Task: estimate the r²SCAN on r²SCAN+rVV10 geometries result for an F atom (bonded to C, and to La of the surface) of intact adsorbed hexafluoroacetylacetone (enol) on pristine (0001) facet of hexagonal-phase La₂O₃ (areal coverage of 0.83 per square nanometer) (remark: a little less sure, as it converged slowly).
Answer: Bader charge of F with the core hole (hole charge included) 0.04 e and Bader electrons gained by the adsorbate upon core-hole creation (overestimates the charge transfer) 0.11

Task: estimate the r²SCAN on r²SCAN+rVV10 geometries result for an F atom (bonded to 3 In of the surface) of reacted MoF6 (split into F5MoO (with O from the slab, on In) and F (on In)) on surface-hydroxylated bixbyite-structured In₂O₃(111) bearing 3.4 bridge-bonded OH per nm² (areal coverage of 0.56 per square nanometer) (remark: other products may be lower).
Answer: F Bader charge (ground state) -0.78 e, Bader charge of F with the core hole (hole charge included) -0.06 e and Bader electrons gained by the adsorbate upon core-hole creation (overestimates the charge transfer) 0.31

Q: What does r²SCAN on r²SCAN+rVV10 geometries give for an F atom (in C5HF6O2; bonded to C; one of 6 alike) of reacted hexafluoroacetylacetone (enol) (split into C5HF6O2 (on N and Si) and H (on N)) on clean β-Si₃N₄(0001) surface (areal coverage of 0.67 per square nanometer) (remark: the surface is metastable, as it has a lower form; other products may be lower)?
A: The F Bader charge (ground state) is -0.66 e, the Bader charge of F with the core hole (hole charge included) is 0.07 e, the Bader electrons gained by the adsorbate upon core-hole creation (overestimates the charge transfer) is 0.20 and the CLS_max − CLS_min for F 1s over like atoms (initial state) is 0.27 eV.

Task: estimate the r²SCAN on r²SCAN+rVV10 geometries result for an F atom (bonded to Nb; F-Nb 1.89 Å; one of 4 alike) of intact adsorbed NbF5 on uncovered (111) face of copper (areal coverage of 1.14 per square nanometer).
Answer: F Bader charge (ground state) -0.66 e, Bader charge of F with the core hole (hole charge included) -0.02 e and Bader electrons gained by the adsorbate upon core-hole creation (overestimates the charge transfer) 0.67

Task: estimate the r²SCAN on r²SCAN+rVV10 geometries result for an F atom (bonded to Ta; F-Ta 1.84 Å) of intact adsorbed TaF5 on clean NiSi(010) surface (indexed in Pnma with b as the shortest axis) (areal coverage of 0.89 per square nanometer) (remark: the thin slab distorts; the surface is metastable, as it has a lower form; partly dissociated, with a bond stretched by over 18%; at best metastable, as a reacted form is lower).
Answer: F Bader charge (ground state) -0.62 e, Bader charge of F with the core hole (hole charge included) 0.03 e and Bader electrons gained by the adsorbate upon core-hole creation (overestimates the charge transfer) 0.67

Q: What does r²SCAN on r²SCAN+rVV10 geometries give for an F atom (bonded to W, and to Hf of the surface; one of 3 alike) of intact adsorbed WF6 on amorphous HfO₂ with a surface fluorine density of 6.7 nm⁻² (areal coverage of 0.84 per square nanometer) (remark: one small patch, and a learned potential made the glass; the surface is metastable, as it has a lower form; a bond of the surface opens)?
A: The F Bader charge (ground state) is -0.71 e, the Bader charge of F with the core hole (hole charge included) is -0.01 e, the Bader electrons gained by the adsorbate upon core-hole creation (overestimates the charge transfer) is 0.20 and the CLS_max − CLS_min for F 1s over like atoms (initial state) is 0.29 eV.

Q: What does r2SCAN meta-GGA give for fluorine trapped by the nickel vacancy in Al₃Ni₂ (P3̄m1) (nearest neighbors of F: 2 Al)?
A: The Bader charge on F is -1.01 e and the V_Bader(F) is 12.3 Å3.

Q: What does r²SCAN on r²SCAN+rVV10 geometries give for an F atom (bonded to Xe, and to Ti of the surface) of intact adsorbed XeF2 on anatase TiO₂(001) hydroxylated to 4.7 terminal OH groups/nm² (areal coverage of 0.78 per square nanometer) (remark: the real surface's full reconstruction is left out; at best metastable, as a reacted form is lower; less sure, as electrons probably drifted into a level that the hole pulls down)?
A: The Bader charge of F with the core hole (hole charge included) is 0.00 e and the Bader electrons gained by the adsorbate upon core-hole creation (overestimates the charge transfer) is 0.23.

Q: What does r²SCAN on r²SCAN+rVV10 geometries give for an F atom (in F4Mo; bonded to Mo; one of 2 alike) of reacted MoF6 (split into F4Mo (on Ta) and 2 × F (on Ta)) on bare θ-TaN(0001), ending in Ta (areal coverage of 1.12 per square nanometer) (remark: the surface is metastable, as it has a lower form; other products may be lower)?
A: The F Bader charge (ground state) is -0.62 e, the Bader charge of F with the core hole (hole charge included) is 0.01 e and the Bader electrons gained by the adsorbate upon core-hole creation (overestimates the charge transfer) is 0.78.

Task: estimate the r²SCAN on r²SCAN+rVV10 geometries result for an F atom (in a molecule with no bond to the surface; bonded to Cl) of intact adsorbed ClF3 on amorphous InGaZnO₄ with a surface OH density of 6.9 nm⁻² (areal coverage of 0.86 per square nanometer) (remark: one small patch, and a learned potential made the glass; the surface is metastable, as it has a lower form; at best metastable, as a reacted form is lower).
Answer: F Bader charge (ground state) -0.57 e

Q: What does r2SCAN meta-GGA give for F migration by the interstitial mechanism in VSi2 (P6222) (at the highest saddle for diffusion along [001], F next to 2 Si and 1 V)?
A: The Bader charge on F is -1.03 e and the V_Bader(F) is 8.0 Å3.

Task: estimate the r2SCAN meta-GGA result for F on O's site next to a vacancy of O in cubic Sc2O3 (Ia-3) (charge -3, atom: F with 4 Sc at 2.15 to 2.53 Å and 5 O at 2.69 to 2.78 Å, part of the defect) (remark: leaves out electrons in basins with no nucleus).
Answer: net Bader charge on F in the ground state -0.85 e

Task: estimate the r²SCAN on r²SCAN+rVV10 geometries result for a surface F atom (bonded to Al, and to B of the adsorbate; level with the adsorbate-free surface's top heavy atom) beside intact adsorbed BCl3 on F-covered AlN(0001) (3 F per 4 topmost Al) (areal coverage of 1.00 per square nanometer) (remark: the slab has an unscreened polarization field; a bond of the surface opens).
Answer: F Bader charge (ground state) -0.88 e and Bader charge of F with the core hole (hole charge included) -0.09 e

Task: estimate the r²SCAN on r²SCAN+rVV10 geometries result for an F atom (in F4Ta; bonded to Ta; one of 2 alike) of reacted TaF5 (split into F4Ta (on Si and Ti) and F (on Ti)) on bare, unpassivated (001) surface of the C54 polymorph of TiSi₂ (areal coverage of 0.64 per square nanometer) (remark: the thin slab distorts; the surface is metastable, as it has a lower form; other products may be lower).
Answer: F Bader charge (ground state) -0.65 e, Bader charge of F with the core hole (hole charge included) 0.02 e, Bader electrons gained by the adsorbate upon core-hole creation (overestimates the charge transfer) 0.75 and CLS_max − CLS_min for F 1s over like atoms (initial state) 0.08 eV

Q: What does r2SCAN meta-GGA give for a single F atom inserted into amorphous Ru₇₂B₂₈ (2.11, 2.13, 2.25 and 2.57 Å from four nearby ruthenium atoms, at one cell's lowest-energy site) (remark: a most stable site has a host atom moved to another place, and a lower one may have been missed; a learned potential made the glass)?
A: The Bader charge on F is -0.71 e, the approximate partial molar volume of fluorine (per atom) is 9.3 Å3 and the largest displacement magnitude among host atoms (on B) is 2.69 Å.

Task: estimate the r²SCAN on r²SCAN+rVV10 geometries result for an F atom (bonded to 2 Zn of the surface) of reacted ClF3 (split into ClF2 (on O and Zn) and F (on Zn)) on fluorinated wurtzite ZnO(10-10), with 11.9 F per nm² (coverage 0.75 per nm²) (remark: the surface is metastable, as it has a lower form; other products may be lower).
Answer: F Bader charge (ground state) -0.67 e, Bader charge of F with the core hole (hole charge included) -0.02 e and Bader electrons gained by the adsorbate upon core-hole creation (overestimates the charge transfer) 0.28

Task: estimate the r²SCAN on r²SCAN+rVV10 geometries result for an F atom (in F3S; bonded to S; F-S 1.59 Å) of reacted SF4 (split into F3S (on Ge) and F (on Si)) on Si₀.₅Ge₀.₅(100)-2×1 with 1 ML of H (one on every dimer atom) (areal coverage of 0.82 per square nanometer) (remark: one random arrangement of the alloy; other products may be lower; less sure, as electrons probably drifted into a level that the hole pulls down).
Answer: Bader charge of F with the core hole (hole charge included) 0.03 e and Bader electrons gained by the adsorbate upon core-hole creation (overestimates the charge transfer) 0.44